Within LAK on r2SCAN geometries, a Ga atom (bonded to 5 O; 3.65 Å from the defect) at an O vacancy holding one H (charge -1; as H on metal; the missing O was bonded to 2 In and 2 Zn; nearest metals In at 1.7 Å, Zn at 1.8 Å, In at 2.1 Å, Zn at 2.3 Å and Ga at 3.4 Å) in reduced-density amorphous InGaZnO<sub>4</sub> (ρ = 5.24 g cm⁻³) (remark: such values missed their lab check; a learned potential made the glass; it may ionize in a larger cell; metals trap two of the electrons, and in HSE06 such forms are almost never as stable as charge +1) is found to have a ⁷¹Ga C_Q of 20.5 MHz.